{"formula": "hydroxylated monoclinic HfO2(-111) with 2.3×10¹⁴ terminal and 2.3×10¹⁴ bridging OH/cm²", "case": "etch step *Hf + *OH + HCl(g) + H2O(g) → *Hf-Cl + H2O(g) + H2O(g) (HCl turning OH into H2O, with H2O as the proton's relay), in-plane supercell area: 1.31 nm2", "xc": "ωB97M-V//r2SCAN+rVV10", "remark": "not checked against measurements; a better way to the gas may need less", "desorption energy (E_des) of both product molecules [eV]": 2.59}
{"formula": "OH-terminated a-SiO2, 4.1 OH/nm²", "case": "etch step (*O)3Si(OH) + HF(g) + MeOH(g) → (*O)3SiF + CH3OH(g) + H2O(g) (HF replacing OH, with MeOH as the proton's relay), initial Si site coordination: 4 O at 1.59/1.61/1.64/1.65 Å, A_cell = 1.45 nm²", "xc": "RPBE//r2SCAN+rVV10", "remark": "not checked against measurements; a better way to the gas may need less; one patch of a glass that a learned potential made; one site of one small amorphous model; the surface is metastable, as it has a lower form", "desorption energy (E_des) of both product molecules [eV]": 0.07}
{"formula": "GaAs(110), with one OH on each top Ga and one H on each top As", "case": "etch step *Ga + *OH + HF(g) + H2O(g) → *Ga-F + H2O(g) + H2O(g) (HF turning OH into H2O, with H2O as the proton's relay), 1.35 nm² cell", "xc": "rev-vdW-DF2//r2SCAN+rVV10", "remark": "not checked against measurements; a better way to the gas may need less; the surface is metastable, as it has a lower form", "desorption energy (E_des) of both product molecules [eV]": 1.32}